Calculated properties

| formula | symmetry | case | functional | remark | result |
|---|---|---|---|---|---|
| AlInN2 | P4/mmm | - | PBEsol | doubtful: it includes the strain energy of another functional's geometry | formation energy referenced to the Fm-3m phases of AlN and InN 281.8 meV per atom |
| VNiSi | F-43m | - | PBEsol | - | largest local magnetic moment (spin contribution) 0.727 μB |
| Li6CuAl | P-6m2 | Ag substituting for Li (site 1 of 2), 16.7% Ag | r2SCAN | - | mean density of states in a window of roughly ±0.4 eV centred on EF 0.319 states/eV per atom |
| Al2PAs | Cm | neutral P vacancy (V_{P}) (site 1 of 3), 36-atom supercell | r2SCAN | - | calculated largest eigenvalue gap in the neighborhood of the Fermi level 1.296 eV; calculated energy gap between occupied and unoccupied states 0.000 eV |
| (11-20)-oriented tantalum phosphide surface | P-6m2 | 8.3 Å thick film | LDA | doubtful: it includes the strain energy of another functional's geometry | surface formation energy 2.86 J/m^2 |
| Al5P3Sb2 | I-4m2 | - | PBEsol | - | lowest zone-centre optic mode frequency (negative when imaginary) 54.19 cm^-1 |
| Pb3GeSn2 | Imm2 | (010) surface, 20.9 Å film | r2SCAN | - | mean density of states in a window of roughly ±0.2 eV centred on EF 0.205 states/eV per atom |
| (010)-oriented Ga3As2Sb surface | Imm2 | 18.6 Å thick film | r2SCAN | - | E_vac − E_VBM 4.74 eV |
| aluminum antimonide | P3m1 | neutral Sb vacancy (V_{Sb}), (0001) biaxial strain ε = -0.75%, 36-atom cell, Al-rich limit | PBEsol | doubtful | formation energy 2.99 eV |
| (110)-oriented Ga4GeS8 surface | C2/m | 7.0 Å thick film | PBE | doubtful: the cells may differ in a second way, such as a distortion that only some of them made, so their differences needn't come from the stated change | average nearest-neighbor distance 2.249 Å; film thickness (nucleus to nucleus) 6.973 Å; shortest interatomic distance 2.202 Å |
| SnGeS2Se2 | P2/m | - | LDA | - | calculated energy band gap 0.00 eV |
| (010)-oriented In3GaN4 surface | Cm | 3.4 Å thick film | PBEsol+D3(BJ) | - | electron affinity (EA) 3.93 eV |
| (100)-oriented MgSn surface | Pmmn | 5.3 Å thick film | MACE-MPA-0 (machine-learned potential) | - | surface formation energy 0.50 J/m^2 |
| (100)-oriented Rb2PdAgF6 surface | I4/mmm | 12.2 Å thick film | r2SCAN | doubtful: it includes the strain energy of another functional's geometry | surface formation energy 0.42 J/m^2 |
| SnSi5C4Ge2 | R3 | As replacing Ge (As_{Ge}) (next to 3 Si and 1 Sn), 1 out of 4 | r2SCAN | - | substitution energy -0.19 eV |
| InAl2N2P | P3m1 | - | r2SCAN | - | volume per atom 15.2 Å^3/atom |